DFT results

According to RPBE//r2SCAN+rVV10, the reaction Hf(OtBu)4 → C16H35HfO4* + H* (by C-H scission, with the H going to the surface's N; Hf(OtBu)4 = tetrakis(tert-butoxo)hafnium) on bare TiN(100) surface (1.78 nm² cell) (remark: r2SCAN+rVV10 missed its lab check on barriers) has a ΔE‡ (from the adsorbed state) of 1.48 eV and a transition-state energy relative to the separated reactants of 3.24 eV.

According to rev-vdW-DF2//r2SCAN+rVV10, the reaction Ru(chd)(CO)2* + H2 → Ru(chd)(CO)(H2)* + CO on amorphous Ta2O5 with 4.7 OH per nm², carrying the product of Ru(chd)(CO)3 → Ru(chd)(CO)2* + CO (1.27 nm² cell) (remark: not checked against measurements; one patch of a glass that a learned potential made; the ligand could probably leave far faster unaided; the precursor's own reaction is doubtful; the slab has a lower form) has a ΔE‡ (from the adsorbed state) of 1.73 eV and a transition-state energy relative to the separated reactants of 1.65 eV.